Calculated properties

| Formula | Symmetry | Case | Theory | Remark | ΔE_f [eV] |
|---|---|---|---|---|---|
| LuPb2SbO6 | C2/m, no. 12 | neutral native O interstitial (O_i), 30-atom cell, μ_i = μ_i(pure element) | r2SCAN+rVV10 | doubtful: it includes the strain energy of another functional's geometry | 2.69 |